When interstitial N at the 30° Shockley partial in Si in Fd-3m (Burgers vector 1/6⟨112⟩, line along ⟨110⟩, glide plane (111), core structure: glide set, with its core atoms paired along the line, one defect per 15.4 Å of line) is calculated with DFT (r2SCAN) (remark: this method missed its lab check), the segregation energy to the dislocation for charge state 0, sign chosen so that positive means attraction is 1.23 eV, the segregation energy to the dislocation for charge state +1, sign chosen so that positive means attraction is 1.27 eV and the segregation energy to the dislocation for charge state -1, sign chosen so that positive means attraction is 1.32 eV.

When the electron-induced heterolytic cleavage MoBr₂ → MoBr⁺ + Br⁻ in the gas phase is calculated with PBE0-D3(BJ)//ωB97X-D3(BJ) (remark: not checked against measurements), the thermochemical onset at 0 K is 8.11 eV.